Calculated properties

C out-diffusion at the Rh(111) surface, C coverage 1.8 nm⁻², lowest-energy subsurface site (depth ≤ 2.15 Å) → lowest-energy adsorption site / r2SCAN+rVV10 on rescaled rev-vdW-DF2 geometries (remark: the slab may have a lower magnetic state) / overall activation energy (no ZPE) 0.79 eV
Cu$_{2}$Al$_{3}$ in #164, $\mathrm{Cu_{i}}$ center, non-split, open-site interstitial, lowest E$_{f}$ of those found / r2SCAN + dilute-defect thermodynamics (remark: not checked against measurements) / Arrhenius formation energy at 300 °C at exact stoichiometry 0.41 eV / effective defect formation energy E$_{f}$,eff from the local Arrhenius slope of concentration at 300 °C, off-stoichiometric with 0.2 at.% excess Al 0.56 eV / effective defect formation energy E$_{f}$,eff from the local Arrhenius slope of concentration at 300 °C, off-stoichiometric with 0.2 at.% excess Cu 0.32 eV
F-doped silicon oxide (SiOF) with 7 at.% F (amorphous Si$_{36}$F$_{8}$O$_{68}$ model), one NH3 molecule, at one supercell's bottleneck, with a closest H–F contact of 1.89 Å and its centre 2.37 Å from the nearest atom of the empty host / PBE0-D3(BJ) on r2SCAN+rVV10 geometries (remark: not checked against measurements; the glass is a bond-switching model) / percolation barrier for permeation through the glass, measured from the free gas 0.01 eV / diffusion activation energy E$_{D}$ (maximum along the most favourable pathway through the glass, measured from the most stable site) 0.65 eV
HBr adsorbed on fluorinated bixbyite Y2O3(111), with 3.1 bridging F per nm², coverage 0.52 per nm², reacted: split into Br (on Y) and H (on O), 1 Br-H bond opened / rev-vdW-DF2//r2SCAN+rVV10 (remark: not checked against measurements; other products may be lower) / adsorption energy of the reacted state relative to the gas-phase molecule (negative if exothermic) -2.57 eV
gas-phase dissociative ionization e⁻ + dmp → CH2NMe2 + C2H4⁺ + 2 e⁻, parent molecule: 3-dimethylaminopropyl radical / r2SCAN-D4//ωB97X-D3(BJ) (remark: not checked against measurements) / thermodynamic threshold energy at 0 K 10.85 eV
gas-phase ion-pair formation e⁻ + SiH3(iBu) → SiH3⁻ + iBu⁺ (rearranged) + e⁻ / PBE0-D3(BJ)//ωB97X-D3(BJ) (remark: not checked against measurements) / thermodynamic threshold energy at 0 K 8.58 eV
reaction CH2CHC* → CHCHC* + H* on Si-terminated ZrSi2(021) (axes c < a < b) / r2SCAN+rVV10//rev-vdW-DF2 (remark: the same calculation in rev-vdW-DF2 missed its lab check) / activation energy (E$_{a}$) relative to the adsorbed reactant state 1.05 eV
amorphous In-Ga-Zn-O (In:Ga:Zn = 5:1:3), O atom (bonded to 4 In at 2.15 to 2.22 Å) (the 3rd highest in coupling of 3 such), defect-free, melt-quenched sample 1 / DFT-r2SCAN (remark: such values missed their lab check; a learned potential made the glass) / ¹⁷O quadrupole coupling constant (C_Q) -2.40 MHz / electric-field-gradient (EFG) asymmetry η 0.05
bare (110) face of tungsten, reaction [C2H3O2]* + Ru(tmm)(CO)3 → [C2H3O2]Ru(tmm)(CO)2* + CO (Ru(tmm)(CO)3 = tricarbonyl(trimethylenemethane)ruthenium) at a full inhibitor layer of acetic acid (bound by AcOH → C2H3O2* + ½ H2; 7.4 per nm²), 1.48 nm² periodic slab, gas held at 10 Pa / transition-state theory on r2SCAN+rVV10 (remark: not checked against measurements; an unconfirmed saddle; with estimated vibrations) / Arrhenius activation energy of the reaction from the adsorbed state at 250 °C 1.54 eV / log10(ν / s⁻¹) of the reaction out of the adsorbed state at 250 °C 10.3 / decadic logarithm of the rate coefficient in s⁻¹ for reaction out of the adsorbed state at 250 °C -4.5 / lg(k$_{rev}$/s⁻¹), T = 250 °C 5.9 / log10 of the reaction probability at 250 °C -19.4
a 3-layer stack of WSe2 in AbA BcB AbA stacking, sites lettered from the bottom, anions in capitals, in an applied vertical field D/ε0, positive upward, atoms held fixed / HSE06 on r2SCAN+rVV10 geometries (remark: not checked against measurements) / calculated E$_{g}$ (E$_{ext}$ = -2 V/nm) 1.545 eV / calculated E$_{g}$ (E$_{ext}$ = 0 V/nm) 1.774 eV / calculated E$_{g}$ (E$_{ext}$ = 2 V/nm) 1.546 eV
amorphous In-Ga-Zn-O (In:Ga:Zn = 2:1:2), In atom (with a share of the trapped electrons; neighbours O at 2.16, 2.24, 2.24, 2.29 and 2.43 Å; nearest metal Zn at 2.66 Å; 2.57 Å from the defect) at interstitial H (charge -1; as a hydroxyl; nearest metals Zn at 2.5 Å, In at 2.6 Å, Ga at 2.6 Å, Zn at 2.6 Å and Zn at 2.7 Å) / DFT-r2SCAN (remark: not checked against measurements; a learned potential made the glass; it may ionize in a larger cell; metals trap two of the electrons, and in HSE06 such forms are almost never as stable as charge +1; without the cell's charged background, about 0.2 eV higher per unit of positive charge; with the core hole its sign may differ) / initial-state contribution to the In 1s binding energy shift from the average over In atoms in the defect-free film -0.03 eV / initial-state In 1s core-level binding energy shift relative to the same atom in the defect-free structure -0.05 eV
reaction NiCp(NO)(g) + 3 H2(g) → Ni(s) + CpH(g) + NH3(g) + H2O(g) / ωB97M-V with measured sublimation enthalpies (remark: this method missed its lab check) / heat of reaction at 298 K (ΔH) -4.60 eV
H$_{2}$O(a) + O(a) → 2 OH(a) step at the copper (111) surface / harmonic transition-state theory on rev-vdW-DF2 (remark: this method missed its lab check on barriers; a lower minimum lies just before the saddle) / log10(k$_{f}$/s⁻¹) at 200 °C, per site at unit coverages 13.0 / log10(k$_{f}$/s⁻¹) at 300 °C, per site at unit coverages 12.9 / log10(k$_{f}$/s⁻¹) at 400 °C, per site at unit coverages 12.6
H_i in a-InGaZnO$_{4}$ (quench rate 3 K/ps), q = -1, O–H group with O–In = 2.18, 2.26 Å and H···O = 1.89 Å to the next O / DFT-r2SCAN (remark: a learned potential made the glass; this method's wavenumbers just missed their lab check) / harmonic vibrational frequency of the O-H stretch 3513 cm-1 / length of the O–H bond 0.975 Å / net Bader charge of H 0.57 e
amorphous Al$_{2}$O$_{3}$ film surface with an areal OH density of 7.2/nm², reaction Hf(OtBu)4 → Hf(OtBu)3* + OtBu* (Hf(OtBu)4 = tetrakis(tert-butoxo)hafnium), lateral cell area: 2.22 nm² / HSE06-D3(BJ)//r2SCAN+rVV10 (remark: not checked against measurements; one patch of a glass that a learned potential made; other bonds change too; the slab has a lower form) / reaction energy from the separated reactants to the adsorbed products, with the surface annealed -2.01 eV
wet-chemical Si-Si bond oxidation by aqueous peracetic acid in a SiH$_{2}$(OH)-Si(SiH$_{3}$)$_{3}$ cluster representing silicon, 3 extra explicit H2O, [etchant] = 1 M, multistep oxidation, not the lowest path found / r2SCAN-D4/SMD//B3LYP-D4 (remark: this method missed its lab check) / Gibbs free energy of activation ΔG‡ at 25 °C for the greatest climb from the reactants or any previously reached minimum 53.6 kJ mol⁻¹
Pt$_{5}$ZnP in #123, structure optimized with r2SCAN / LAK + Boltzmann transport with a constant relaxation time (remark: the same calculation in r2SCAN missed its lab check on Hall coefficients for a constant mean free path) / ordinary Hall effect (OHE) coefficient in a weak a-axis magnetic field at 295 K (negative for electrons) 4.11 ×10⁻¹⁰ m³/C / low-field ordinary Hall coefficient R$_{H}$ at 295 K for B ∥ c 1.19 ×10⁻¹⁰ m³/C / directional mean of the ordinary Hall coefficient for ω$_{cτ}$ ≪ 1 at 295 K (R$_{H}$ < 0 for electrons) 3.14 ×10⁻¹⁰ m³/C
gas-phase dissociation Mo(NtBu)2Br → Mo(NtBu)2 + Br / B2GP-PLYP-D3(BJ)//ωB97X-D3(BJ) (remark: not checked against measurements; spin-contaminated; a ground state's spin is unsure) / bond dissociation energy (BDE) at 0 K 4.27 eV
CH$_{3}$OH on Al-terminated Al$_{3}$Ta(110) / detailed balance with unit sticking on optB88-vdW//rev-vdW-DF2 (remark: the same calculation in rev-vdW-DF2 missed its lab check on binding energies) / log₁₀ of the desorption rate coefficient in s⁻¹ at 200 °C 8.7 / log₁₀ of the desorption rate coefficient in s⁻¹ at 300 °C 9.9 / log₁₀ of the desorption rate coefficient in s⁻¹ at 400 °C 10.7
polar orthorhombic (Pca21) Hf0.5Zr0.5O2 with Ge on 6.25% of the cation sites, clamped to the polar phase's (001) plane at -1% biaxial strain, in its own lowest orientation, one quasi-random Hf15Zr15Ge2O64 cell / r2SCAN+rVV10 / effective coordination number of germanium 5.7 / average bond length l$_{av}$ of Ge 1.924 Å / effective coordination number of hafnium 6.6 / average bond length l$_{av}$ of Hf 2.116 Å / effective coordination number of zirconium 6.6 / average bond length l$_{av}$ of Zr 2.133 Å
Rh2Si in Pnma, (110) top surface, current along [1-10], single crystal with fully diffuse surfaces / r2SCAN + a Boltzmann size-effect model (remark: not checked against measurements; its bulk resistivity comes from a calculation that missed its lab check) / line resistivity at 295 K (5 nm CD, aspect ratio 1) 91.5 uOhm cm / line resistivity at 295 K (10 nm CD, aspect ratio 1) 75.9 uOhm cm / line resistivity at 295 K (20 nm CD, aspect ratio 1) 68.3 uOhm cm
a-SiO$_{2}$ surface terminated by 4.1 Si-CH$_{3}$ nm⁻², RuO4 adsorbed, lateral cell area: 1.45 nm² / rev-vdW-DF2//r2SCAN+rVV10 (remark: not checked against measurements; a lower, reacted state exists; one patch of a glass that a learned potential made; the slab may have a lower form) / E$_{ads}$ of the molecule (negative = bound) -0.43 eV
gas-phase reaction NbF5 + H2O → NbF4(OH) + HF / PBE0-D3(BJ) (remark: not checked against measurements; the saddle lies below the separated products; the barrier from the reactants' complex may be much higher) / ΔH‡ (298 K), one step, relative to separated reactants 9.1 kJ mol⁻¹ / activation entropy at 298 K and 1 bar for a single step, relative to separated reactants -143 J/(mol K)
α-AlF3(01-12) at its fivefold site, reaction Al(Me2amd)2* + F* → Al vacancy + AlF(Me2amd)2(g) (Me2amd = N,N'-dimethylacetamidinate) at a top Al atom (originally bonded to 5 F), 1.92 nm² cell / RPBE//r2SCAN+rVV10 (remark: not checked against measurements; a state may be metastable) / desorption energy of the etching product 1.09 eV
an O vacancy near the interface of amorphous HfO2 on amorphous InGa3Zn2O8, 0.7 Å into the amorphous InGa3Zn2O8 from interface 2, at a site bonded to 1 Ga + 1 Hf + 1 Zn, Fermi level at the VBM of amorphous InGa3Zn2O8, against O2 molecules / HISS (remark: one site in one model; not checked against measurements) / formation energy, charge state +1 1.84 eV / formation energy, charge state 0 5.02 eV
p(2×2)-reconstructed clean Si(100) with buckled dimers, one impact of a neutral 5 eV F atom, incident along the normal, on a line that passes 1.79 Å from Si at the top and 0.84 Å from Si 1.4 Å below the top, slab at 0 K / r2SCAN molecular dynamics (remark: one trajectory, not a mean) / maximum penetration depth of F below the topmost surface atom (negative if above it) 2.75 Å / r$_{min}$(projectile–Si) over the trajectory 1.45 Å
wurtzite ZnO with 8.33% Be on the cation sublattice, zero stress, one Zn$_{44}$Be$_{4}$O$_{48}$ special quasirandom structure (SQS) / r2SCAN+rVV10 / average AIM (Bader) charge of Zn 1.29 e / average AIM (Bader) charge of Be 1.77 e / average AIM (Bader) charge of O -1.33 e
a free-standing (001) film of 6 cation layers cut from tetragonal (P42/nmc) HfO2, indexed on a 3.6 × 3.6 × 5.2 Å cell, 1×2 cell, bare / HSE06 on r2SCAN+rVV10 geometries (remark: not checked against measurements; it may have no barrier to the lower form; only metastable; the k-mesh can miss a band edge) / mean electron affinity χ of the two faces, referenced to the bulk conduction band minimum 2.80 eV
neutral Fe atom interacting with a neutral Hf atom in vacuum, lowest state found, referenced to the free atoms / scalar-relativistic r2SCAN (remark: not checked against measurements; lacks spin-orbit coupling, which matters here) / interaction energy at a separation of 1.6 Å -0.011 eV / interaction energy at a separation of 1.8 Å -2.194 eV
amorphous In-Zn-O with In:Zn = 1:1, O atom (bonded to 3 In and 1 Zn; to 4 In without the defect; 1.55 Å from the defect) at an O vacancy (charge +2; the missing O was bonded to 3 In and 1 Zn; nearest metals Zn at 2.1 Å, In at 2.2 Å, In at 2.5 Å, In at 2.7 Å and Zn at 3.4 Å) / HSE06 on r2SCAN geometries (remark: such values missed their lab check; a learned potential made the glass) / ¹⁷O quadrupole coupling constant (C_Q) -2.44 MHz
TiN (100) surface, bare before adsorption, with 1.4 × 10¹⁴ F atoms/cm² adsorbed, lateral cell area of 0.71 nm² / r2SCAN+rVV10 / n$_{bb}$,broken per simulation cell 0.0
the aqueous cleavage of the Si-O bond of Si(OH)-O at a corner of the cube Si8O12, whose other corners bear H (a cluster model of SiO2) by HF2⁻, 3 further explicit waters, etchant at 1 mol/L, associative path / PBE0-D3(BJ)/SMD//B3LYP-D4 (remark: this method missed its lab check; the change with temperature is unreliable) / log10 of the reaction rate per bond in 1/s from the Eyring equation at 80 °C with 1 M etchant 2.3